Computed values

| crystal | space group | system | functional | remark | result |
|---|---|---|---|---|---|
| ferroelectric orthorhombic hafnium oxide | - | point defect Ti$_{i}$, at the global minimum of its migration energy profile | PBEsol | not checked against measurements | trace of the relaxation volume tensor for q = +4, E$_F$ at the VBM 20.7 Å3; relaxation volume ΔV$_{rel}$ of the +4 charge state, Fermi energy at the conduction band edge 28.0 Å3 |
| 4H-SiC | P63mc | N on C's site next to a vacancy of C, in the lowest form on its migration path | r²SCAN | a rival form or path lies close; not checked against measurements | trace of the relaxation volume tensor for q = -1, E$_F$ at the VBM -1.5 Å3; relaxation volume ΔV$_{rel}$ of the -1 charge state, Fermi energy at the conduction band edge -1.8 Å3 |